Calculated properties

When Pm-3m HfIr3(110) on R-3m Bi2Te3(0001) is calculated with r2SCAN+rVV10 (remark: this method failed a lab check: work of separation), the work of separation is 2.81 J/m^2. We ran r2SCAN+rVV10 on P63/mmc VP(10-10) on I4/mmm Rb2HgO2(001) (remark: this method failed a lab check: work of separation) and found that its work of separation is 0.283 J/m^2. When ZrGe2(001) on a B4C(010) substrate, coincidence cell 2 is calculated with r2SCAN+rVV10 (remark: this method failed a lab check: work of separation), the work of separation is 2.84 J/m^2. When NiS(11-20) on a Cu(111) substrate is calculated with r2SCAN+rVV10, the work of separation is 2.08 J/m^2 and the shortest film–substrate distance is 2.29 angstrom. We ran r2SCAN+rVV10 on Zr(0001) on a SrHCl(001) substrate (remark: this method failed a lab check: work of separation) and found that its work of separation is 0.618 J/m^2. We ran r2SCAN+rVV10 on R-3m RbLuSe2(10-14) on P4mm BaTiO3(210) and found that its work of separation is 1.44 J/m^2, its shortest film–substrate distance is 2.21 angstrom and its interfacial dipole is 0.215 eV. We ran r2SCAN+rVV10 on Ni3P(100) on a Li3TaO4(001) substrate (remark: this method failed a lab check: work of separation) and found that its work of separation is 1.30 J/m^2. We ran r2SCAN+rVV10 on Pt2Si(101) on a Ca2GeO4(101) substrate (remark: this method failed a lab check: work of separation) and found that its work of separation is 1.14 J/m^2. We ran r2SCAN+rVV10 on Mg(0001) on a SrNb4O6(001) substrate and found that its work of separation is 0.987 J/m^2, its shortest film–substrate distance is 2.02 angstrom and its work function difference (Mg minus SrNb4O6) is 0.885 eV. We ran r2SCAN+rVV10 on LaSF(001) on a LaBr3(10-11) substrate and found that its work of separation is 0.467 J/m^2, its shortest film–substrate distance is 2.96 angstrom and its interfacial dipole is -0.343 eV. When Fm-3m Pt(111) on P63/mmc Hf(0001) is calculated with r2SCAN+rVV10, the work of separation is 6.08 J/m^2, the shortest film–substrate distance is 2.53 angstrom and the work function difference (Pt minus Hf) is 1.26 eV. We ran r2SCAN+rVV10 on W2C(010) on an AlB2(0001) substrate and found that its work of separation is 4.48 J/m^2, its shortest film–substrate distance is 1.73 angstrom and its work function difference (W2C minus AlB2) is -1.24 eV. We ran r2SCAN+rVV10 on Pt(111) on a MoP2(111) substrate and found that its work of separation is 3.76 J/m^2, its shortest film–substrate distance is 2.24 angstrom and its work function difference (Pt minus MoP2) is 0.970 eV. We ran r2SCAN+rVV10 on ZrSiSe(001) on a Cu2CdGeTe4(110) substrate (remark: this method failed a lab check: work of separation) and found that its work of separation is 0.336 J/m^2. We ran r2SCAN+rVV10 on Ta2GaC(0001) on a MgO(100) substrate (remark: this method failed a lab check: work of separation) and found that its work of separation is 0.893 J/m^2. We ran r2SCAN+rVV10 on VH2(110) on a Ti5Se4(100) substrate and found that its work of separation is 0.916 J/m^2, its shortest film–substrate distance is 1.94 angstrom and its work function difference (VH2 minus Ti5Se4) is 0.423 eV. We ran r2SCAN+rVV10 on I4/mmm NbPd3(112) on Pmc21 ScAlN2(010) [wurtzite (10-10)] (remark: this method failed a lab check: work of separation) and found that its work of separation is 2.89 J/m^2. When Au(111) on a PtCoO2(0001) substrate, coincidence cell 3 is calculated with r2SCAN+rVV10, the work of separation is 3.85 J/m^2, the shortest film–substrate distance is 2.57 angstrom and the work function difference (Au minus PtCoO2) is -0.0148 eV. We ran r2SCAN+rVV10 on Cr3C2(001) on a cubic NbN(100) substrate and found that its work of separation is 3.20 J/m^2, its shortest film–substrate distance is 2.06 angstrom and its work function difference (Cr3C2 minus NbN) is 1.65 eV. We ran r2SCAN+rVV10 on P4mm BaTiO3(100) on F-43m InP(110) and found that its work of separation is 0.728 J/m^2, its shortest film–substrate distance is 2.25 angstrom and its interfacial dipole is -0.116 eV. We ran r2SCAN+rVV10 on HfGeO4(001) on a KCl(100) substrate and found that its work of separation is 0.289 J/m^2, its shortest film–substrate distance is 2.68 angstrom and its interfacial dipole is 0.901 eV. We ran r2SCAN+rVV10 on HfSiO4(110) on a PrNbO4(010) substrate and found that its work of separation is 1.22 J/m^2, its shortest film–substrate distance is 2.05 angstrom and its interfacial dipole is 1.32 eV. When cubic La(100) on an YZn(110) substrate, coincidence cell 2 is calculated with r2SCAN+rVV10, the work of separation is 1.71 J/m^2, the shortest film–substrate distance is 3.02 angstrom and the work function difference (La minus YZn) is -0.896 eV. We ran r2SCAN+rVV10 on ScAuSn(110) on a RbLuO2(10-11) substrate and found that its work of separation is 1.06 J/m^2, its shortest film–substrate distance is 1.97 angstrom and its interfacial dipole is 4.39 eV.